Relaxed structures from a DFT study of H2 adsorbed on Al-terminated RuAl(100) precovered with 14.9 Al per nm²

They can include metastable forms and reference structures, such as a clean host or a free molecule. Learned potentials proposed many of the starting structures, and made any amorphous part.

A slab (Al64H2Ru36), relaxed in rev-vdW-DF2 with the first 48 atoms held:
102
Lattice="10.7907 0 0 -4.1503 9.9606 0 0 0 27.5" pbc="T T F"
Al 0 0 6
Al 4.15 0.83 6
Al 8.3 1.66 6
Al 1.66 2.49 6
Al 5.81 3.32 6
Al -0.83 4.15 6
Al 3.32 4.98 6
Al 7.471 5.81 6
Al 0.83 6.64 6
Al 4.98 7.471 6
Al -1.66 8.3 6
Al 2.49 9.131 6
Ru 2.075 0.415 7.496
Ru 6.225 1.245 7.496
Ru -0.415 2.075 7.496
Ru 3.735 2.905 7.496
Ru 7.886 3.735 7.496
Ru 1.245 4.565 7.496
Ru 5.395 5.395 7.496
Ru -1.245 6.225 7.496
Ru 2.905 7.056 7.496
Ru 7.055 7.886 7.496
Ru 0.415 8.716 7.496
Ru 4.565 9.546 7.496
Al 0 0 8.993
Al 4.15 0.83 8.993
Al 8.3 1.66 8.993
Al 1.66 2.49 8.993
Al 5.81 3.32 8.993
Al -0.83 4.15 8.993
Al 3.32 4.98 8.993
Al 7.471 5.81 8.993
Al 0.83 6.64 8.993
Al 4.98 7.471 8.993
Al -1.66 8.3 8.993
Al 2.49 9.131 8.993
Ru 2.075 0.415 10.489
Ru 6.225 1.245 10.489
Ru -0.415 2.075 10.489
Ru 3.735 2.905 10.489
Ru 7.886 3.735 10.489
Ru 1.245 4.565 10.489
Ru 5.395 5.395 10.489
Ru -1.245 6.225 10.489
Ru 2.905 7.056 10.489
Ru 7.055 7.886 10.489
Ru 0.415 8.716 10.489
Ru 4.565 9.546 10.489
Al 0 -0.001 11.992
Al 4.123 0.848 11.955
Al 8.327 1.643 11.955
Al 1.66 2.49 11.991
Al 5.784 3.338 11.956
Al -0.804 4.133 11.956
Al 3.32 4.98 11.992
Al 7.444 5.828 11.956
Al 0.856 6.623 11.955
Al 4.981 7.47 11.992
Al -1.687 8.318 11.956
Al 2.517 9.113 11.955
Ru 6.225 1.245 13.434
Ru 7.885 3.735 13.436
Ru -1.245 6.226 13.437
Ru 0.415 8.716 13.434
Ru 2.068 0.42 13.564
Ru -0.409 2.07 13.564
Ru 3.728 2.91 13.565
Ru 1.252 4.561 13.564
Ru 5.389 5.399 13.566
Ru 2.912 7.051 13.564
Ru 7.049 7.89 13.566
Ru 4.572 9.541 13.564
Al 4.204 0.794 14.771
Al 8.246 1.695 14.77
Al 5.863 3.283 14.77
Al -0.883 4.185 14.77
Al 7.524 5.774 14.77
Al 0.778 6.678 14.77
Al -1.605 8.267 14.77
Al 2.436 9.167 14.771
Al 0 0 14.915
Al 1.659 2.491 14.915
Al 3.32 4.981 14.915
Al 4.98 7.471 14.916
Al 2.28 0.279 16.657
Al -0.622 2.211 16.658
Al 3.939 2.768 16.656
Al 1.04 4.704 16.657
Al 5.601 5.256 16.656
Al 2.699 7.194 16.655
Al 7.263 7.75 16.654
Al 4.359 9.683 16.654
Al 6.225 1.246 16.779
Al 7.885 3.732 16.766
Al -1.242 6.228 16.763
Al 0.415 8.716 16.779
Al 1.659 2.491 18.133
Al 3.321 4.982 18.132
Al 4.98 7.471 18.127
Al 6.639 9.958 18.132
H 8.001 5.623 19.907
H 7.911 5.616 20.655

A slab (Al64H2Ru36), relaxed in rev-vdW-DF2 with the first 48 atoms held:
102
Lattice="10.7907 0 0 -4.1503 9.9606 0 0 0 27.5" pbc="T T F"
Al 0 0 6
Al 4.15 0.83 6
Al 8.3 1.66 6
Al 1.66 2.49 6
Al 5.81 3.32 6
Al -0.83 4.15 6
Al 3.32 4.98 6
Al 7.471 5.81 6
Al 0.83 6.64 6
Al 4.98 7.471 6
Al -1.66 8.3 6
Al 2.49 9.131 6
Ru 2.075 0.415 7.496
Ru 6.225 1.245 7.496
Ru -0.415 2.075 7.496
Ru 3.735 2.905 7.496
Ru 7.886 3.735 7.496
Ru 1.245 4.565 7.496
Ru 5.395 5.395 7.496
Ru -1.245 6.225 7.496
Ru 2.905 7.056 7.496
Ru 7.055 7.886 7.496
Ru 0.415 8.716 7.496
Ru 4.565 9.546 7.496
Al 0 0 8.993
Al 4.15 0.83 8.993
Al 8.3 1.66 8.993
Al 1.66 2.49 8.993
Al 5.81 3.32 8.993
Al -0.83 4.15 8.993
Al 3.32 4.98 8.993
Al 7.471 5.81 8.993
Al 0.83 6.64 8.993
Al 4.98 7.471 8.993
Al -1.66 8.3 8.993
Al 2.49 9.131 8.993
Ru 2.075 0.415 10.489
Ru 6.225 1.245 10.489
Ru -0.415 2.075 10.489
Ru 3.735 2.905 10.489
Ru 7.886 3.735 10.489
Ru 1.245 4.565 10.489
Ru 5.395 5.395 10.489
Ru -1.245 6.225 10.489
Ru 2.905 7.056 10.489
Ru 7.055 7.886 10.489
Ru 0.415 8.716 10.489
Ru 4.565 9.546 10.489
Al 0.001 0 11.992
Al 4.124 0.848 11.956
Al 8.327 1.642 11.955
Al 1.66 2.49 11.992
Al 5.784 3.338 11.955
Al -0.804 4.133 11.955
Al 3.32 4.981 11.991
Al 7.444 5.828 11.956
Al 0.856 6.623 11.956
Al 4.981 7.471 11.992
Al -1.686 8.318 11.956
Al 2.516 9.113 11.955
Ru 6.226 1.246 13.434
Ru 7.885 3.735 13.434
Ru -1.245 6.225 13.436
Ru 0.415 8.716 13.436
Ru 2.069 0.419 13.566
Ru -0.409 2.07 13.564
Ru 3.728 2.91 13.565
Ru 1.251 4.561 13.564
Ru 5.388 5.4 13.565
Ru 2.912 7.051 13.564
Ru 7.049 7.889 13.566
Ru 4.572 9.542 13.564
Al 4.205 0.796 14.77
Al 8.246 1.696 14.771
Al 5.864 3.284 14.771
Al -0.884 4.184 14.77
Al 7.523 5.772 14.77
Al 0.778 6.675 14.77
Al -1.606 8.264 14.77
Al 2.438 9.168 14.77
Al -0.001 0 14.916
Al 1.659 2.491 14.915
Al 3.319 4.981 14.915
Al 4.98 7.471 14.915
Al 2.282 0.279 16.655
Al -0.622 2.212 16.655
Al 3.94 2.769 16.656
Al 1.038 4.701 16.658
Al 5.6 5.258 16.656
Al 2.7 7.194 16.658
Al 7.261 7.747 16.655
Al 4.359 9.684 16.655
Al 6.225 1.246 16.779
Al 7.885 3.736 16.779
Al -1.246 6.222 16.765
Al 0.418 8.718 16.765
Al 0 0 18.127
Al 1.659 2.488 18.133
Al 3.319 4.981 18.133
Al 4.982 7.473 18.133
H -1.251 8.054 19.898
H -1.293 8.061 20.649

A slab (Al64H2Ru36), relaxed in rev-vdW-DF2 with the first 48 atoms held:
102
Lattice="10.7907 0 0 -4.1503 9.9606 0 0 0 27.5" pbc="T T F"
Al 0 0 6
Al 4.15 0.83 6
Al 8.3 1.66 6
Al 1.66 2.49 6
Al 5.81 3.32 6
Al -0.83 4.15 6
Al 3.32 4.98 6
Al 7.471 5.81 6
Al 0.83 6.64 6
Al 4.98 7.471 6
Al -1.66 8.3 6
Al 2.49 9.131 6
Ru 2.075 0.415 7.496
Ru 6.225 1.245 7.496
Ru -0.415 2.075 7.496
Ru 3.735 2.905 7.496
Ru 7.886 3.735 7.496
Ru 1.245 4.565 7.496
Ru 5.395 5.395 7.496
Ru -1.245 6.225 7.496
Ru 2.905 7.056 7.496
Ru 7.055 7.886 7.496
Ru 0.415 8.716 7.496
Ru 4.565 9.546 7.496
Al 0 0 8.993
Al 4.15 0.83 8.993
Al 8.3 1.66 8.993
Al 1.66 2.49 8.993
Al 5.81 3.32 8.993
Al -0.83 4.15 8.993
Al 3.32 4.98 8.993
Al 7.471 5.81 8.993
Al 0.83 6.64 8.993
Al 4.98 7.471 8.993
Al -1.66 8.3 8.993
Al 2.49 9.131 8.993
Ru 2.075 0.415 10.489
Ru 6.225 1.245 10.489
Ru -0.415 2.075 10.489
Ru 3.735 2.905 10.489
Ru 7.886 3.735 10.489
Ru 1.245 4.565 10.489
Ru 5.395 5.395 10.489
Ru -1.245 6.225 10.489
Ru 2.905 7.056 10.489
Ru 7.055 7.886 10.489
Ru 0.415 8.716 10.489
Ru 4.565 9.546 10.489
Al 0 0 11.991
Al 4.124 0.848 11.956
Al 8.327 1.643 11.956
Al 1.661 2.49 11.992
Al 5.784 3.338 11.956
Al -0.804 4.133 11.955
Al 3.32 4.98 11.992
Al 7.444 5.828 11.956
Al 0.857 6.623 11.955
Al 4.98 7.47 11.992
Al -1.687 8.318 11.955
Al 2.517 9.113 11.955
Ru 6.225 1.245 13.436
Ru 7.886 3.736 13.436
Ru -1.245 6.226 13.434
Ru 0.415 8.715 13.434
Ru 2.068 0.419 13.564
Ru -0.408 2.071 13.564
Ru 3.729 2.909 13.566
Ru 1.252 4.561 13.565
Ru 5.389 5.4 13.566
Ru 2.912 7.051 13.564
Ru 7.049 7.89 13.565
Ru 4.572 9.541 13.564
Al 4.203 0.792 14.77
Al 8.248 1.695 14.77
Al 5.864 3.284 14.77
Al -0.883 4.187 14.77
Al 7.525 5.776 14.77
Al 0.776 6.677 14.771
Al -1.606 8.265 14.771
Al 2.436 9.165 14.77
Al -0.001 0.001 14.915
Al 1.66 2.49 14.915
Al 3.32 4.981 14.916
Al 4.98 7.471 14.915
Al 2.279 0.278 16.657
Al -0.62 2.214 16.658
Al 3.941 2.766 16.655
Al 1.039 4.704 16.655
Al 5.603 5.259 16.656
Al 2.698 7.192 16.655
Al 7.26 7.75 16.656
Al 4.358 9.682 16.657
Al 6.225 1.242 16.765
Al 7.888 3.737 16.766
Al -1.246 6.226 16.778
Al 0.414 8.716 16.779
Al 10.789 0 18.133
Al 1.661 2.493 18.133
Al 3.32 4.98 18.127
Al 4.979 7.469 18.132
H 6.239 3.076 19.93
H 6.182 3.083 20.68

A slab (Al64H2Ru36), relaxed in rev-vdW-DF2 with the first 48 atoms held:
102
Lattice="10.7907 0 0 -4.1503 9.9606 0 0 0 27.5" pbc="T T F"
Al 0 0 6
Al 4.15 0.83 6
Al 8.3 1.66 6
Al 1.66 2.49 6
Al 5.81 3.32 6
Al -0.83 4.15 6
Al 3.32 4.98 6
Al 7.471 5.81 6
Al 0.83 6.64 6
Al 4.98 7.471 6
Al -1.66 8.3 6
Al 2.49 9.131 6
Ru 2.075 0.415 7.496
Ru 6.225 1.245 7.496
Ru -0.415 2.075 7.496
Ru 3.735 2.905 7.496
Ru 7.886 3.735 7.496
Ru 1.245 4.565 7.496
Ru 5.395 5.395 7.496
Ru -1.245 6.225 7.496
Ru 2.905 7.056 7.496
Ru 7.055 7.886 7.496
Ru 0.415 8.716 7.496
Ru 4.565 9.546 7.496
Al 0 0 8.993
Al 4.15 0.83 8.993
Al 8.3 1.66 8.993
Al 1.66 2.49 8.993
Al 5.81 3.32 8.993
Al -0.83 4.15 8.993
Al 3.32 4.98 8.993
Al 7.471 5.81 8.993
Al 0.83 6.64 8.993
Al 4.98 7.471 8.993
Al -1.66 8.3 8.993
Al 2.49 9.131 8.993
Ru 2.075 0.415 10.489
Ru 6.225 1.245 10.489
Ru -0.415 2.075 10.489
Ru 3.735 2.905 10.489
Ru 7.886 3.735 10.489
Ru 1.245 4.565 10.489
Ru 5.395 5.395 10.489
Ru -1.245 6.225 10.489
Ru 2.905 7.056 10.489
Ru 7.055 7.886 10.489
Ru 0.415 8.716 10.489
Ru 4.565 9.546 10.489
Al 0 0 11.991
Al 4.124 0.847 11.955
Al 8.327 1.642 11.955
Al 1.66 2.49 11.992
Al 5.784 3.338 11.955
Al -0.804 4.133 11.956
Al 3.32 4.981 11.992
Al 7.444 5.828 11.955
Al 0.856 6.623 11.956
Al 4.98 7.47 11.992
Al -1.686 8.318 11.956
Al 2.516 9.113 11.956
Ru 6.226 1.246 13.434
Ru 7.885 3.735 13.434
Ru -1.245 6.225 13.436
Ru 0.415 8.716 13.437
Ru 2.069 0.42 13.564
Ru -0.408 2.07 13.564
Ru 3.729 2.91 13.564
Ru 1.251 4.561 13.566
Ru 5.388 5.399 13.564
Ru 2.911 7.051 13.566
Ru 7.049 7.89 13.564
Ru 4.572 9.541 13.564
Al 4.204 0.796 14.77
Al 8.246 1.696 14.771
Al 5.865 3.284 14.771
Al -0.885 4.184 14.77
Al 7.523 5.774 14.77
Al 0.776 6.676 14.77
Al -1.608 8.265 14.77
Al 2.438 9.168 14.77
Al 0.001 0 14.915
Al 1.66 2.49 14.915
Al 3.32 4.98 14.916
Al 4.981 7.47 14.915
Al 2.282 0.279 16.658
Al -0.62 2.211 16.656
Al 3.942 2.768 16.655
Al 1.038 4.702 16.655
Al 5.601 5.257 16.655
Al 2.7 7.195 16.655
Al 7.261 7.747 16.658
Al 4.361 9.683 16.657
Al 6.226 1.245 16.779
Al 7.886 3.735 16.779
Al -1.247 6.223 16.765
Al 0.416 8.719 16.764
Al 0.001 0 18.133
Al 1.661 2.492 18.133
Al 3.321 4.981 18.127
Al 4.979 7.468 18.133
H 0.449 7.059 19.908
H 0.473 6.979 20.656

A slab (Al64H2Ru36), relaxed in rev-vdW-DF2 with the first 48 atoms held:
102
Lattice="10.7907 0 0 -4.1503 9.9606 0 0 0 27.5" pbc="T T F"
Al 0 0 6
Al 4.15 0.83 6
Al 8.3 1.66 6
Al 1.66 2.49 6
Al 5.81 3.32 6
Al -0.83 4.15 6
Al 3.32 4.98 6
Al 7.471 5.81 6
Al 0.83 6.64 6
Al 4.98 7.471 6
Al -1.66 8.3 6
Al 2.49 9.131 6
Ru 2.075 0.415 7.496
Ru 6.225 1.245 7.496
Ru -0.415 2.075 7.496
Ru 3.735 2.905 7.496
Ru 7.886 3.735 7.496
Ru 1.245 4.565 7.496
Ru 5.395 5.395 7.496
Ru -1.245 6.225 7.496
Ru 2.905 7.056 7.496
Ru 7.055 7.886 7.496
Ru 0.415 8.716 7.496
Ru 4.565 9.546 7.496
Al 0 0 8.993
Al 4.15 0.83 8.993
Al 8.3 1.66 8.993
Al 1.66 2.49 8.993
Al 5.81 3.32 8.993
Al -0.83 4.15 8.993
Al 3.32 4.98 8.993
Al 7.471 5.81 8.993
Al 0.83 6.64 8.993
Al 4.98 7.471 8.993
Al -1.66 8.3 8.993
Al 2.49 9.131 8.993
Ru 2.075 0.415 10.489
Ru 6.225 1.245 10.489
Ru -0.415 2.075 10.489
Ru 3.735 2.905 10.489
Ru 7.886 3.735 10.489
Ru 1.245 4.565 10.489
Ru 5.395 5.395 10.489
Ru -1.245 6.225 10.489
Ru 2.905 7.056 10.489
Ru 7.055 7.886 10.489
Ru 0.415 8.716 10.489
Ru 4.565 9.546 10.489
Al 0 0 11.992
Al 4.124 0.848 11.956
Al 8.327 1.642 11.955
Al 1.66 2.49 11.992
Al 5.784 3.338 11.955
Al -0.804 4.133 11.955
Al 3.32 4.981 11.991
Al 7.444 5.828 11.956
Al 0.856 6.623 11.956
Al 4.981 7.471 11.992
Al -1.686 8.318 11.956
Al 2.516 9.113 11.955
Ru 6.226 1.246 13.434
Ru 7.885 3.735 13.434
Ru -1.245 6.225 13.436
Ru 0.415 8.716 13.436
Ru 2.069 0.419 13.566
Ru -0.409 2.07 13.564
Ru 3.728 2.91 13.564
Ru 1.251 4.561 13.564
Ru 5.388 5.4 13.564
Ru 2.912 7.051 13.564
Ru 7.049 7.89 13.566
Ru 4.572 9.542 13.564
Al 4.205 0.796 14.77
Al 8.246 1.696 14.771
Al 5.864 3.284 14.771
Al -0.884 4.185 14.77
Al 7.523 5.773 14.77
Al 0.778 6.675 14.77
Al -1.606 8.264 14.77
Al 2.438 9.168 14.77
Al 0 0 14.916
Al 1.66 2.491 14.915
Al 3.319 4.981 14.915
Al 4.98 7.471 14.915
Al 2.282 0.279 16.655
Al -0.622 2.212 16.655
Al 3.94 2.769 16.656
Al 1.038 4.702 16.658
Al 5.6 5.258 16.656
Al 2.7 7.194 16.658
Al 7.261 7.747 16.655
Al 4.359 9.684 16.655
Al 6.225 1.246 16.779
Al 7.885 3.736 16.779
Al -1.246 6.222 16.765
Al 0.418 8.718 16.765
Al 0 0 18.127
Al 1.659 2.488 18.132
Al 3.319 4.981 18.133
Al 4.982 7.473 18.132
H -1.187 8.008 19.91
H -1.272 8.047 20.657
